Calculated properties

| Compound | Space group | System | Theory | Remark | Result |
|---|---|---|---|---|---|
| BeCd4S5 | I-4 | Te substituting for S (next to 4 Cd), 1 in 15 | DFT (LDA) | - | theoretical widest band gap in the vicinity of the Fermi level 1.194 eV; theoretical highest occupied to lowest unoccupied eigenvalue gap 1.194 eV |
| WRu2Al(110) slab | No. 225 | 8.6 Å thick film | DFT (PBEsol) | - | N(E) within ~0.2 eV of E_F 0.661 states/eV per atom |
| Co2Pt6Ni(010) slab | No. 69 | 11.2 Å thick film | DFT (PBEsol) | - | N(E) within ~0.2 eV of E_F 1.053 states/eV per atom; spin polarization near the Fermi level -42.18 %; max. atomic spin moment m_s 2.035 Bohr magnetons |
| In6Ga2TeSe7 | No. 8 | - | r2SCAN+D3(BJ) | - | hole conductivity effective mass (directional harmonic mean) 0.234 m_0 |
| La2Ru3Fe | No. 166 | Ca_La, 1/8 substitution | DFT (r2SCAN) | - | N(E) within ~0.4 eV of E_F 0.924 states/eV per atom; spin polarization near the Fermi level -19.12 %; total spin magnetic moment of the cell 10.09 Bohr magnetons; max. atomic spin moment m_s 2.833 Bohr magnetons |
| Hg3STe2(100) slab | No. 36 | 13.4 Å thick film | HSE03 | - | EA 4.47 eV |
| TiSi4C5 | Imm2 | Ge substituting for C (next to 4 Si), 1 in 25 | PET-MAD-S 1.6+D3(BJ) (machine-learned potential) | doubtful: the cell isn't fully relaxed | substitution energy E_sub 3.48 eV |
| NiAl6 | No. 148 | Ni_Al[0], supercell size: 63 atoms, chemical potential limit: Ni-rich | DFT (LDA) | doubtful: it includes the strain energy of another functional's geometry | defect formation enthalpy ΔH_f -1.07 eV |
| Ba3Ir4In4 | No. 121 | Ir_In[0], 33-atom supercell | DFT (r2SCAN) | - | N(E) within ~0.4 eV of E_F 0.634 states/eV per atom |
| LaPdGa5 | No. 123 | Ce_La, 1/4 substitution | SOGGA | doubtful: it includes the strain energy of another functional's geometry | substitution energy E_sub -0.09 eV |
| W3Mo2Ge2Si8(001) slab | No. 12 | 11.4 Å thick film | r2SCAN+D3(BJ)+SOC | - | γ_surf 2.79 J/m² |
| TiRhCu | No. 107 | V_Ti[0], 27-atom supercell | TASK | - | N(E) within ~0.4 eV of E_F 0.502 states/eV per atom |